DFT results

Crystal & Case & Theory & Remark & Result \\
\hline
hydroxylated wurtzite ZnO(0001) (5.6 bridging OH/nm²) & Si atom (bonded to 4 F, and to O of the surface) of intact adsorbed SiF4, adsorption density 0.92 nm⁻² & PBEsol ΔSCF on r2SCAN+rVV10 geometries & its lab check passed, but had no case like this; the slab has an unscreened polarization field; the slab's own field lowers the top's lines by roughly 0.2 eV against the substrate's; a bond of the surface opens & core-level Si 2p3/2 binding energy (from the vacuum level of the adsorbate-free surface, calibrated to one measured line) 106.90 eV \\
bare bixbyite In2O3(111) & Si atom (in ClH2Si; bonded to 2 H and Cl, and to O of the surface) of reacted SiH2Cl2 (split into ClH2Si (on O) and Cl (on In)), coverage 0.56 per nm² & r2SCAN ΔSCF on r2SCAN+rVV10 geometries & its lab check passed, but had no case like this; other products may be lower & core-level Si 2p3/2 binding energy (from the vacuum level of the adsorbate-free surface, calibrated to one measured line) 107.71 eV \\
beta-Si$_3$N$_4$ (10$\bar{1}$0) (clean surface) & surface Si atom (bonded to 3 N, and to C of the adsorbate; 0.5 Å above the adsorbate-free surface's top heavy atom; one of 2 alike) beside reacted GaMe3 (split into CH3Ga (on N) and 2 × CH3 (on Si)), adsorption density 0.76 nm⁻² & HSE06 ΔSCF on r2SCAN+rVV10 geometries & its lab check passed, but had no case like this; other products may be lower & core-level Si 2p3/2 binding energy (from the vacuum level of the adsorbate-free surface, calibrated to one measured line) 107.53 eV; core-level Si 2p3/2 binding-energy shift (relative to the substrate's own line) 0.09 eV \\
α-cristobalite SiO$_2$ (101) with silanol number α$_{OH}$ = 4.9 nm⁻² (single silanols) & Si atom (in a molecule with no bond to the surface; bonded to O and 3 C) of intact adsorbed SiMe3(OH), adsorption density 0.61 nm⁻² & PBEsol ΔSCF on r2SCAN+rVV10 geometries & its lab check passed, but had no case like this & core-level Si 2p3/2 binding energy (from the vacuum level of the adsorbate-free surface, calibrated to one measured line) 106.58 eV; core-level Si 2p3/2 binding-energy shift (relative to the substrate's own line) -1.83 eV \\
Si(100)-(2×1), with one H on each dimer atom & surface Si atom (bonded to H and 2 Si, and to O of the adsorbate; 0.1 Å above the adsorbate-free surface's top heavy atom) beside reacted MoOCl4 (split into Cl4Mo (on H) and O (on Si)), coverage 0.85 per nm² & PBEsol ΔSCF on r2SCAN+rVV10 geometries & its lab check passed, but had no case like this; other products may be lower & core-level Si 2p3/2 binding energy (from the vacuum level of the adsorbate-free surface, calibrated to one measured line) 105.01 eV; core-level Si 2p3/2 binding-energy shift (relative to the substrate's own line) 1.02 eV \\
half-monolayer (2×1) phase of O in triply coordinated sites on Mo(110) & Si atom (in C8H21N2Si; bonded to H and 2 N, and to O of the surface) of reacted SiH2(NHtBu)2 (split into C8H21N2Si (on O) and H (on Mo)), adsorption density 0.55 nm⁻² & RPBE ΔSCF on r2SCAN+rVV10 geometries & its lab check passed, but had no case like this; other products may be lower & core-level Si 2p3/2 binding energy (from the Fermi level, calibrated to one measured line) 101.73 eV \\
bare Cu(100) & Si atom (in H8NSi3; bonded to 3 H and N, and to Cu of the surface) of reacted trisilylamine (split into H8NSi3 (on Cu) and H (on Cu)), coverage 0.99 per nm² & PBEsol ΔSCF on r2SCAN+rVV10 geometries & its lab check passed, but had no case like this; other products may be lower & core-level Si 2p3/2 binding energy (from the Fermi level, calibrated to one measured line) 100.96 eV \\
clean C54-TiSi$_2$(001) slab & surface Si atom (bonded to Si and 4 Ti, and to B of the adsorbate; 0.2 Å below the adsorbate-free surface's top heavy atom) beside intact adsorbed BMe3, adsorption density 0.64 nm⁻² & RPBE ΔSCF on r2SCAN+rVV10 geometries & its lab check passed, but had no case like this; the thin slab distorts; the surface is metastable, as it has a lower form; a bond of the surface opens & core-level Si 2p3/2 binding energy (from the Fermi level, calibrated to one measured line) 98.94 eV; core-level Si 2p3/2 binding-energy shift (relative to the substrate's own line) -0.14 eV \\
bare Ta(110) surface & Si atom (in C3H9Si; bonded to 3 C, and to 3 Ta of the surface) of the adsorbed product of the step SiHMe3 → SiMe3* + H*, adsorption density 0.81 nm⁻² & PBEsol ΔSCF on r2SCAN+rVV10 geometries & its lab check passed, but had no case like this; the product may have lower forms & core-level Si 2p3/2 binding energy (from the Fermi level, calibrated to one measured line) 99.88 eV \\
Si$_{0.5}$Ge$_{0.5}$(100) with all dimers as OH–Si–Ge–H, alternating in orientation along the row & surface Si atom (bonded to O and Ge, and to F and Cl of the adsorbate; 0.5 Å above the adsorbate-free surface's top heavy atom) beside reacted ClF3 (split into Cl (on Si) and 3 × F (on Si)), adsorption density 0.82 nm⁻² & PBEsol ΔSCF on r2SCAN+rVV10 geometries & one random arrangement of the alloy; other products may be lower & core-level Si 2p3/2 binding energy (from the vacuum level of the adsorbate-free surface, calibrated to one measured line) 106.77 eV; core-level Si 2p3/2 binding-energy shift (relative to the substrate's own line) 3.01 eV \\
unterminated 4H-SiC(11$\bar{2}$0) surface & surface Si atom (bonded to 3 C, and to S of the adsorbate; 0.1 Å below the adsorbate-free surface's top heavy atom) beside intact adsorbed EtSH, adsorption density 0.93 nm⁻² & HSE06 ΔSCF on r2SCAN+rVV10 geometries & its lab check passed, but had no case like this; at best metastable, as a reacted form is lower & core-level Si 2p3/2 binding energy (from the vacuum level of the adsorbate-free surface, calibrated to one measured line) 105.72 eV; core-level Si 2p3/2 binding-energy shift (relative to the substrate's own line) 0.16 eV \\
surface-hydroxylated (0001) α-Al$_2$O$_3$ (areal density of bridging OH = 15.3 nm⁻²) & Si atom (in C2H7NSi; bonded to H and N, and to 2 O of the surface) of the adsorbed product of the step O-H* + O-SiH(NMe2)2* → (O)2SiH(NMe2)* + HNMe2 (earlier: SiH(NMe2)3 binds at O-H and loses NMe2 as HNMe2), adsorption density 0.73 nm⁻² & HSE06 ΔSCF on r2SCAN+rVV10 geometries & its lab check passed, but had no case like this; the product may have lower forms & core-level Si 2p3/2 binding energy (from the vacuum level of the adsorbate-free surface, calibrated to one measured line) 105.64 eV \\